Simulation summary

formula  case  theory  remark  potential energy (relative to the slab at rest and the projectile far away) [eV]
clean (100) surface of tungsten  one impact of a neutral 15 eV He atom, incident along the normal, on a line that passes 0.55 Å from W at the top and 1.49 Å from W 1.5 Å below the top, slab at 0 K, at the moment of the greatest force on the projectile  r2SCAN+rVV10 on r2SCAN geometries  not checked against measurements; one trajectory, not a mean  11.89